Calculated properties

BaPtGa2 (space group R-3m), (11-20) surface, 8.6 Å film; PBEsol; work function φ 3.32 eV
MnBi2S4 (space group I41/amd, tetragonal), Cr substitutional on Mn, 1 out of 4; HSE06 (remark: doubtful); theoretical max. energy gap near E_F 1.071 eV